First-principles data

rVV10 run on PtCuCaSi2 [I-4m2], +1.2% biaxial strain in the (001) plane finished: mean density of states in a window of roughly ±0.2 eV centred on E_F = 0.451 states/eV per atom, total energy per atom referenced to zero strain = 1.987 meV per atom, mean in-plane stress σ_∥ (positive = tensile) = 1.566 GPa
r2SCAN+SOC run on K2PtSb2 [Cmcm] finished: electron effective mass = 0.16 m0
rVV10 run on YSeI [Pmmn], -3% biaxial strain in the (001) plane finished: calculated E_g^dir = 1.821 eV
PBEsol run on InCuNiRh [F-43m] finished: bulk elastic modulus = 178 GPa
PET-OMat-S (machine-learned potential) run on D022 NbPd3 [I4/mmm], -1% biaxial strain in the (110) plane finished: total energy per atom referenced to zero strain = 3.268 meV per atom, mean in-plane stress σ_∥ (positive = tensile) = -3.404 GPa
HSE06 run on ordered In0.25Ga0.75As [Pmm2] (remark: without LO-TO splitting) finished: highest Γ-point phonon frequency = 267 1/cm
r2SCAN run on CdScS2 [R-3m] finished: ρ = 4.559 g/cm3, avg. NN distance r_NN = 2.673 Å, a = 3.694 Å, lattice parameter c = 20.48 Å, average of the 6 shortest interatomic distances from the Cd site = 2.862 Å
evGW@r2SCAN run on In2CuLiTeSe3 [Cm] finished: calculated E_gap = 1.0 eV
HSE06 run on CaGeTe2 [R-3m], at 2 GPa finished: calculated E_gap = 2.1 eV
HSE12 run on PtCu [Pmma] finished: mean density of states in a window of roughly ±0.2 eV centred on E_F = 0.291 states/eV per atom, average Fermi velocity = 7.964 10⁵ m/s
PBEsol run on Bi2Ba2O2S3 [C2/m], -2.25% biaxial strain in the (100) plane finished: frequency of the lowest Γ-point optical mode (negative values denote imaginary frequencies) = 52.10 1/cm, ⟨ε_∞⟩ = 8.064, orientationally averaged refractive index in the long-wavelength limit = 2.840
PBEsol run on NaMgLaAg [F-43m] finished: elastic Debye temperature θ_D = 164.6 K
r2SCAN+rVV10 run on Ba3FeBi2O9 [P-3m1] finished: mean density of states in a window of roughly ±0.4 eV centred on E_F = 0.083 states/eV per atom, spin polarization near the Fermi level = -22.34 %, max. atomic spin moment m_s = 3.872 μB
HSE12s run on PtRhHf [P63/mmc] finished: cell volume per atom = 16 Å^3/atom
HSE06 run on NbSi2 [Cmcm], -1.2% biaxial strain in the (001) plane (remark: without LO-TO splitting) finished: highest Γ-point phonon frequency = 453 1/cm
LDA run on CuIrSc [Cmcm] finished: ΔH_f = -0.5 eV per atom